Q: What does HSE06+D3(BJ) give for interstitial O near the interface of amorphous HfO2 on monolayer MoS2 (0.4 Å into the monolayer MoS2 from interface 1, bonded to 3 Hf at charge +1, bonded to 3 Hf at charge -2) (remark: one site in one model; a metastable level; its depth differs with its charge; this method missed its lab check; includes rebonding)?
A: The vertical level for charge -1 → -2 above the VBM of monolayer MoS2 is 2.24 eV, the E(q = -2, geometry of q = -1) − E(q = -2, relaxed geometry) is 1.56 eV and the mass-weighted atomic displacement on charge capture or emission, ΔQ (-1/-2) is 8.6 amu^½ Å.